Computed values

compound & space group & theory & remark & result \\
\hline
Ac$_2$NpS$_6$Tl$_2$ & C2/m, monoclinic & r2SCAN+rVV10 & - & electron mass (at 13° from the normal to the bc plane) 7.6 m_e; electron mass (along b) 7.8 m_e; electron mass (at 13° from c) 21 m_e \\
Ag$_2$Ge$_3$Sr$_3$ & Cmcm, orthorhombic & DFT-r2SCAN & - & field gradient Vzz (Ag) 16.9 ×10²¹ V/m²; field gradient's asymmetry (Ag) 0.31 \\
Y3Pt2AgIn3 & P-62m & DFT-r2SCAN & - & states at Fermi level with spin-orbit coupling 0.41 per eV per atom \\
Ba$_3$Li$_4$Sn$_8$ & C2/m, monoclinic & DFT-r2SCAN & metallic, and in good metals electrons carry most of the heat & bulk over shear modulus 1.48; longitudinal sound speed 3.41 km/s; transverse sound speed 2.04 km/s; mean sound speed 2.25 km/s; Debye temperature 219 K; minimum lattice thermal conductivity 0.45 W/(m K) \\